compound, space group, system, method, remark, result, lab value
Ag3Au3Sn10P12, R3m, -, r²SCAN+rVV10, -, calculated bandgap energy 0.7 eV, -
Pb3WN4, "I-43m, no. 217", (1 1 0)-oriented surface, r²SCAN, perhaps lowered by a distortion, specific surface energy 0.4 J/m^2, -
Zr3Nb3O, Fd-3m, -, r²SCAN, -, magnetic moment 0.0 μB per atom, -
Na2LiBe2F7, "P-42_1m, no. 113", -, r²SCAN, -, total (electronic + ionic) dielectric constant 6, -
HgGa2GeAs4, "I-4, no. 82", -, HSE06, -, E_form -0.2 eV atom⁻¹, -
Ga2AlP3, "Pmma, no. 51", (1 0 0)-oriented surface, r²SCAN, -, VBM depth below vacuum 5.2 eV, -
BaMgZnSb2, "P3m1, no. 156", -, r²SCAN, -, magnetic moment 0.0 μB per atom, -
Pb2SnO4 (lead-tin yellow type I), "Pbam, no. 55", temperature: 300, "Boltzmann equation in PET-MAD, on a structure that the potential relaxed and DFT didn't", -, "directionally averaged lattice contribution to the thermal conductivity at room temperature (MLFF + BTE) 2.35 W/m·K; largest principal value of the lattice thermal conductivity tensor at room temperature (machine learning interatomic potential, phonon BTE) 2.80 W/m·K; lattice thermal conductivity along the least conductive direction at room temperature (BTE, machine-learned potential) 2.07 W/m·K; lattice thermal conductivity anisotropy ratio κ_max/κ_min at room temperature (BTE, machine-learned potential) 1.35; directionally averaged lattice thermal conductivity κ_L of the isotopically pure crystal at room temperature from the phonon BTE with an ML potential 2.37 W/m·K; mean ratio of phonon linewidth to phonon frequency at room temperature from the Boltzmann equation with MLIP force constants 2.92 %", -
TiSe3 (titanium triselenide), "P2_1/m, no. 11", -, r²SCAN+rVV10, -, ρ 5.44 g/cm^3; energy above the lowest-energy combination of other phases 11 meV atom⁻¹; cohesive energy (E_coh) 4.22 eV atom⁻¹, -
zinc-blende CdS, F-43m, -, r²SCAN, -, ρ 4.73 g/cm^3; energy above the lowest-energy combination of other phases -414 meV atom⁻¹; cohesive energy (E_coh) 2.82 eV atom⁻¹, density = 4.82 g/cm³ (cubic); CdS (P63mc): cohesive energy = 538 kJ/mol (heats of formation)
Y2PaRu2, "Fdd2, no. 43", -, anisotropic Eliashberg theory in r²SCAN, -, anisotropic Migdal–Eliashberg critical temperature T_c calculated with r²SCAN 7.2 K, -
HfNb8Cd9, Amm2, -, r²SCAN, -, ρ 8.88 g/cm^3; energy above the lowest-energy combination of other phases 61 meV atom⁻¹; cohesive energy (E_coh) 3.70 eV atom⁻¹; total density of states (TDOS) at E_F 0.82 per eV per atom, -